Within PBE0-D3(BJ)/SMD//B3LYP-D4, Si-Ge bond oxidation by H2O2 + NH3 in water (SiGe, cluster model SiH(GeH3)2-GeH3) (3 additional explicit water molecules, 1 M preassociated etchant, stepwise oxidation) (remark: this method missed its lab check) is found to have a Gibbs energy of the reactant complex relative to the separated reactants (25 °C) of 25.7 kJ/mol, a Gibbs energy of the first transition state relative to the separated reactants (Si-O forms, 25 °C) of 67.6 kJ/mol, a Gibbs energy of the intermediate relative to the separated reactants (adduct, 25 °C) of 57.6 kJ/mol, a Gibbs energy of the second transition state relative to the separated reactants (Ge-O forms, Si-Ge breaks and O-O breaks, 25 °C) of 74.2 kJ/mol and a Gibbs energy of the product complex relative to the separated reactants (25 °C) of -367.1 kJ/mol.
the aqueous cleavage of the Al-O bond of Al(OH)2(H2O)-OAl(OH)2(H2O) (a cluster model of Al2O3) by oxalic acid (3 further explicit waters, etchant at 1 mol/L, a path on which the metal first binds the new group) was studied in ωB97M-V/C-PCM//B3LYP-D4 (remark: this method missed its lab check; includes the metal's uptake of water; the metal may hold too few waters; forms with a further bridge, which can be much lower, were left out), where its Gibbs energy of the reactant complex relative to the separated reactants (25 °C) equals -58.9 kJ/mol, its Gibbs energy of the first transition state relative to the separated reactants (Al-O forms, 25 °C) equals -9.9 kJ/mol, its Gibbs energy of the first intermediate relative to the separated reactants (with the bond whole and a new group other than water on the metal, 25 °C) equals -79.6 kJ/mol and its Gibbs energy of the second transition state relative to the separated reactants (Al-O forms, 25 °C) equals -43.8 kJ/mol.
Within ωB97M-V/C-PCM//B3LYP-D4, the aqueous cleavage of the Si-N bond of Si(CH3)3-NHSiH3 (a cluster model of SiCN) by H2PO4⁻ (3 further explicit waters, etchant at 1 mol/L, direct path with no adduct) (remark: this method missed its lab check) is found to have a Gibbs energy of the reactant complex relative to the separated reactants (25 °C) of 22.2 kJ/mol, a Gibbs energy of the transition state relative to the separated reactants (Si-O forms and Si-N breaks, 25 °C) of 115.2 kJ/mol and a Gibbs energy of the product complex relative to the separated reactants (25 °C) of -25.1 kJ/mol.
the Si-Si bond-breaking attack of HF2⁻(aq) on the Si(OH)3-SiH2F cluster model of silicon (3 additional explicit water molecules, 1 M etchant, associative mechanism) was studied in r2SCAN-D4/SMD//B3LYP-D4 (remark: this method missed its lab check), where its Gibbs energy of the reactant complex relative to the separated reactants (25 °C) equals 1.2 kJ/mol, its Gibbs energy of the first transition state relative to the separated reactants (Si-F forms, 25 °C) equals 35.5 kJ/mol, its Gibbs energy of the first intermediate relative to the separated reactants (adduct, 25 °C) equals 13.0 kJ/mol, its Gibbs energy of the second transition state relative to the separated reactants (Si-Si breaks, 25 °C) equals 53.9 kJ/mol, its Gibbs energy of the second intermediate relative to the separated reactants (with the bond broken and a new group on the center, 25 °C) equals 19.3 kJ/mol and its Gibbs energy of the third transition state relative to the separated reactants (H transfer, 25 °C) equals 14.1 kJ/mol.
W–O bond cleavage in WO2(OH)-OWO2OH (a cluster model of WO3) by HCl in aqueous solution (3 additional explicit water molecules, 1 M preassociated etchant, incoming ligand binds to the metal first) was studied in r2SCAN-D4/SMD//B3LYP-D4 (remark: this method missed its lab check; includes the metal's uptake of water; the metal may hold too few waters; forms with a further bridge, which can be much lower, were left out), where its Gibbs energy of the reactant complex relative to the separated reactants (25 °C) equals -33.2 kJ/mol, its Gibbs energy of the intermediate relative to the separated reactants (with the bond whole and a new group other than water on the metal, 25 °C) equals -46.6 kJ/mol, its Gibbs energy of the second transition state relative to the separated reactants (W-O breaks, 25 °C) equals 0.2 kJ/mol and its Gibbs energy of the product complex relative to the separated reactants (25 °C) equals -15.0 kJ/mol.
Al–N bond cleavage in Al(OH)F(H2O)-NHAl(OH)2(H2O) (a cluster model of AlN) by H3PO4 in aqueous solution (explicit solvation by 3 further H2O, 1 mol dm⁻³ etchant, mechanism in which the metal first coordinates the new ligand) was studied in LC-ωPBE-D3(BJ)/SMD//B3LYP-D4 (remark: this method missed its lab check; includes the metal's uptake of water; the metal may hold too few waters; forms with a further bridge, which can be much lower, were left out), where its Gibbs energy of the reactant complex relative to the separated reactants (25 °C) equals -28.2 kJ/mol, its Gibbs energy of the first transition state relative to the separated reactants (Al-O forms, 25 °C) equals -14.7 kJ/mol, its Gibbs energy of the intermediate relative to the separated reactants (with the bond whole and a new group other than water on the metal, 25 °C) equals -72.6 kJ/mol and its Gibbs energy of the product complex relative to the separated reactants (25 °C) equals -112.7 kJ/mol.
the Si–N scission reaction between F⁻ and a water-solvated silicon nitride cluster (Si(OH)3-NHSiH3) (6 additional explicit water molecules, 1 M etchant, associative mechanism) was studied in PBE0-D3(BJ)/SMD//B3LYP-D4 (remark: this method missed its lab check), where its Gibbs energy of the reactant complex relative to the separated reactants (25 °C) equals -0.1 kJ/mol, its Gibbs energy of the first transition state relative to the separated reactants (Si-F forms, 25 °C) equals 35.9 kJ/mol, its Gibbs energy of the first intermediate relative to the separated reactants (adduct, 25 °C) equals 24.0 kJ/mol, its Gibbs energy of the second transition state relative to the separated reactants (H transfer, 25 °C) equals 43.3 kJ/mol, its Gibbs energy of the second intermediate relative to the separated reactants (adduct, 25 °C) equals 40.5 kJ/mol and its Gibbs energy of the third intermediate relative to the separated reactants (adduct, 25 °C) equals 29.2 kJ/mol.
Within ωB97M-V/SMD//B3LYP-D4, H3O⁺-mediated Ge–Si bond hydrolysis in GeH(SiH3)2–SiH3 (SiGe cluster model) in aqueous solution (microsolvated by 3 additional H2O, c(etchant) = 1 mol/L, direct path without an adduct) (remark: this method missed its lab check) is found to have a Gibbs energy of the reactant complex relative to the separated reactants (25 °C) of 36.3 kJ/mol, a Gibbs energy of the transition state relative to the separated reactants (Ge-O forms, Ge-Si breaks and 2 H transfers, 25 °C) of 208.5 kJ/mol and a Gibbs energy of the product complex relative to the separated reactants (25 °C) of 45.9 kJ/mol.
Within r2SCAN-D4/SMD//B3LYP-D4, the Si-Si bond oxidation of SiH(OSiH3)2-SiH3 (cluster model of silicon's native oxide) by H2O2 with NH3 in aqueous solution (3 additional explicit water molecules, 1 M preassociated etchant, stepwise oxidation) (remark: this method missed its lab check) is found to have a Gibbs energy of the reactant complex relative to the separated reactants (25 °C) of 34.1 kJ/mol, a Gibbs energy of the intermediate relative to the separated reactants (adduct, 25 °C) of 17.1 kJ/mol, a Gibbs energy of the second transition state relative to the separated reactants (Si-O forms, Si-Si breaks, O-O breaks and H transfer, 25 °C) of 14.5 kJ/mol and a Gibbs energy of the product complex relative to the separated reactants (25 °C) of -523.9 kJ/mol.
Within LC-ωPBE-D3(BJ)/SMD//B3LYP-D4, the Mo–N hydrolysis step in wet etching of surface-oxidized molybdenum nitride by aqueous acid (H3O⁺ on the MoO2(OH)-NHMoO2OH cluster) (microsolvated by 3 additional H2O, c(etchant) = 1 mol/L, bond hydrolysis) (remark: this method missed its lab check; includes the metal's uptake of water; the metal may hold too few waters; forms with a further bridge, which can be much lower, were left out) is found to have a Gibbs energy of the reactant complex relative to the separated reactants (25 °C) of -16.3 kJ/mol, a Gibbs energy of the transition state relative to the separated reactants (Mo-N breaks, 25 °C) of 19.8 kJ/mol and a Gibbs energy of the product complex relative to the separated reactants (25 °C) of -64.3 kJ/mol.
Within r2SCAN-D4/SMD//B3LYP-D4, water attack on the SiN_x model cluster SiF3-N(SiH3)2 in the aqueous phase with rupture of the Si–N bond (associative route in pure H₂O, 6 explicit waters in addition to the reactants) (remark: this method missed its lab check) is found to have a Gibbs energy of the reactant complex relative to the separated reactants (25 °C) of 24.3 kJ/mol, a Gibbs energy of the first intermediate relative to the separated reactants (adduct, 25 °C) of -8.2 kJ/mol, a Gibbs energy of the second transition state relative to the separated reactants (H transfer, 25 °C) of -5.8 kJ/mol, a Gibbs energy of the second intermediate relative to the separated reactants (adduct, 25 °C) of -8.8 kJ/mol, a Gibbs energy of the third transition state relative to the separated reactants (H transfer, 25 °C) of 9.8 kJ/mol and a Gibbs energy of the third intermediate relative to the separated reactants (adduct, 25 °C) of 3.0 kJ/mol.
Within ωB97M-V/C-PCM//B3LYP-D4, Si–O bond cleavage in SiF3-OSi(OH)3 (a cluster model of SiO2) by H3PO4 in aqueous solution (6 additional explicit water molecules, 1 M etchant, associative mechanism) (remark: this method missed its lab check) is found to have a Gibbs energy of the reactant complex relative to the separated reactants (25 °C) of 24.2 kJ/mol, a Gibbs energy of the first intermediate relative to the separated reactants (adduct, 25 °C) of 25.8 kJ/mol, a Gibbs energy of the second transition state relative to the separated reactants (Si-O forms, 25 °C) of 44.3 kJ/mol, a Gibbs energy of the second intermediate relative to the separated reactants (adduct, 25 °C) of 22.2 kJ/mol, a Gibbs energy of the third transition state relative to the separated reactants (H transfer, 25 °C) of 48.8 kJ/mol and a Gibbs energy of the third intermediate relative to the separated reactants (adduct, 25 °C) of 31.6 kJ/mol.